Calculated properties

δ-MoN (P63mc), -0.75% biaxial strain in the (0001) plane by DFT-PBEsol => density of states within about 0.4 eV of the Fermi level 0.411 states/eV per atom, energy relative to the unstrained cell 2.714 meV/atom, mean in-plane stress, positive in tension -5.032 GPa
MnFePtNi (P4mm) by DFT (LDA) => density of states within about 0.4 eV of the Fermi level 1.012 states/eV per atom, largest spin moment on one atom 2.825 μB
Nb2SSe2Te (P3m1), P3m1 ordered phase, 8% dissimilar pairs by r2SCAN+D3(BJ) => density of states within about 0.4 eV of the Fermi level 0.731 states/eV per atom
Zr6NbN7 (R-3m), -1% biaxial strain in the (0001) plane by AM05 => density of states within about 0.4 eV of the Fermi level 0.323 states/eV per atom
WS2 (P2_1/c), [001] axis strained uniaxially by -3% by GFN1-xTB (tight binding) => density of states within about 0.4 eV of the Fermi level 0.213 states/eV per atom, energy relative to the unstrained cell 8.512 meV/atom, uniaxial stress, positive in tension -5.736 GPa
SnSTe (P-6m2) by rVV10 => density of states within about 0.4 eV of the Fermi level 0.640 states/eV per atom
Si7C4Ge3 (R3m), at 3 GPa by DFT (LDA) => density of states within about 0.4 eV of the Fermi level 0.231 states/eV per atom
Ti8Mo4CN3 (P-3m1), lattice fixed to that of Zr8Mo4CN3 by WC => density of states within about 0.4 eV of the Fermi level 1.210 states/eV per atom
NbW2MoS8 (P3m1), +2% biaxial strain in the (0001) plane by DFT (LDA) (remark: doubtful) => density of states within about 0.4 eV of the Fermi level 0.190 states/eV per atom
La5Ge3 (P63/mcm) by PBE+D3(BJ) => density of states within about 0.4 eV of the Fermi level 0.982 states/eV per atom
Sn6SSe3Te2 (C2/m), lattice fixed to that of Ge6SSe3Te2 by optB86b-vdW => density of states within about 0.4 eV of the Fermi level 0.165 states/eV per atom
TiIr2NbO8 (Cmmm) by DFT-r2SCAN => density of states within about 0.4 eV of the Fermi level 0.276 states/eV per atom